DFT results

According to r²SCAN, a (001) slab of CdAs2 (P2_1/c) (8.2 Å film) (remark: doubtful: the cells may differ in a second way, such as a distortion that only some of them made, so their differences needn't come from the stated change) has a CBM depth below vacuum of 3.99 eV.

According to GGA-PBEsol, a (100) slab of WCaO4 (I4_1/amd) (11.0 Å film) has a CBM depth below vacuum of 3.31 eV.

According to r²SCAN, a (11-20) slab of InAgSeTe (R3m) (4.4 Å film) has a CBM depth below vacuum of 3.83 eV.

According to GGA-PBEsol, the (11-20) surface of BaFeO6I (P312) (7.9 Å film) (remark: not the ground state) has a CBM depth below vacuum of 5.36 eV.

At the rVV10 level, an isolated sheet of Sn3MgO4 (C2/m) (2 layers) shows a CBM depth below vacuum of 3.05 eV.

At the GGA-PBEsol level, a (010) slab of KBr2 (C2/m) (4.9 Å film) shows a CBM depth below vacuum of 3.90 eV.

According to HSE, phosphorus incorporated on the oxygen sublattice (site 1 of 3) in a sheet of SnI2O6F2 (1 in 18) (remark: doubtful) has a CBM depth below vacuum of 4.48 eV.

At the HSE level, the (001) surface of LiCaSb (Pnma) (4.1 Å film) shows a CBM depth below vacuum of 1.89 eV.

According to r²SCAN, a neutral vacant oxygen site (next to 2 Pt and 1 Sn) in a sheet of PtSnO4 (36-atom cell) (remark: doubtful) has a CBM depth below vacuum of 5.90 eV.

At the HSE level, the (100) surface of MgCdS2 (Pna21) (3.5 Å film) shows a CBM depth below vacuum of 2.89 eV.

According to r²SCAN, a (10-10) slab of SrSiV2O8 (P-3) (4.6 Å film) has a CBM depth below vacuum of 5.23 eV.

According to HISS+SOC, a (001) slab of SrPo (Fm-3m) (6.8 Å film) has a CBM depth below vacuum of 2.27 eV.

At the rev-vdW-DF2 level, an isolated sheet of Mo2WSSe5 (Cm) (2 layers) (remark: doubtful) shows a CBM depth below vacuum of 4.37 eV.

According to r²SCAN, a (111) slab of SnRa2 (Fm-3m) (9.8 Å film) has a CBM depth below vacuum of 1.91 eV.

At the r²SCAN level, a (11-20) slab of ZnCdMg2Se4 (P3m1) (10.4 Å film) shows a CBM depth below vacuum of 3.58 eV.

According to GGA-PBEsol, a (11-20) slab of GaBP2 (P3m1) (8.7 Å film) has a CBM depth below vacuum of 4.40 eV.

At the PBEsol+D3(BJ) level, the (100) surface of AgZn2AlSe4 (I-42m) (14.4 Å film) shows a CBM depth below vacuum of 4.90 eV.

According to r2SCAN+D3(BJ), a sheet of Hf4PtS10 (C2/m) (1 layer) has a CBM depth below vacuum of 5.05 eV.

According to r²SCAN, a neutral vacant sulfur site (site 2 of 2) in a sheet of Pt3TeS4Se (36-atom cell) (remark: doubtful) has a CBM depth below vacuum of 4.36 eV.

According to GGA-PBEsol, an isolated sheet of SiTe has a CBM depth below vacuum of 4.06 eV.

According to r²SCAN, a (11-20) slab of Mg2SeTe (R-3m) (10.0 Å film) has a CBM depth below vacuum of 3.92 eV.

At the r²SCAN level, a sheet of MgSnO2 (Pmm2) (1 layer) (remark: doubtful) shows a CBM depth below vacuum of 1.93 eV.

According to r²SCAN, the (001) surface of Zn2WO4 (C2/c) (6.5 Å film) (remark: doubtful: the cells may differ in a second way, such as a distortion that only some of them made, so their differences needn't come from the stated change) has a CBM depth below vacuum of 3.42 eV.

According to HSE03, a (010) slab of Zn3Hg2Se4Te (R3m) (4.2 Å film) has a CBM depth below vacuum of 3.67 eV.